compound	space group	functional	remark	enthalpy of formation [eV per atom]	experiment
CsVN2	Fd-3m	vdW-DF3-opt2	-	-1.00	-
Ni3Si	Pm-3m	HSE	doubtful: it includes the strain energy of another functional's geometry	-0.40	formation enthalpy = -149 kJ/mol (298 K)
NiLi7	Fm-3m	LAK	-	0.12	-
LiRuBr4	I-4	GGA-PBEsol	-	-0.50	-
BaCuZnAs2	I-4m2, No. 119	LDA	doubtful: it includes the strain energy of another functional's geometry	-0.56	-
In3AlAs2SbP	Cm	r²SCAN	-	-0.36	-
HfNb2TaC4	Pmmm	r2SCAN+D3(BJ)-ATM	-	-0.84	-
BaSrZr2O6	Imm2	SevenNet-l3i5+D3(BJ) (machine-learned potential)	-	-3.31	-
B4N3P	Cm, No. 8	r²SCAN	-	-0.68	-
Au2CuSi	P4/mmm, No. 123	PBEsol+SOC	doubtful: it includes the strain energy of another functional's geometry	0.03	-
NbWSe4	P2/m, No. 10	LDA	doubtful: it includes the strain energy of another functional's geometry	-0.55	-
ordered Sn0.75Ge0.25S2	P1, No. 1	r²SCAN	-	-0.35	-
Mo3S4Se2	Cm, No. 8	vdW-DF-cx	doubtful: it includes the strain energy of another functional's geometry	-0.79	-
ordered HgSe0.5Te0.5	P3m1, No. 156	r²SCAN	-	-0.21	-
Pt4Sb	I4/m, No. 87	LAK	-	-0.08	-
SnPbSi2O8	C2/m, No. 12	LDA	-	-2.19	-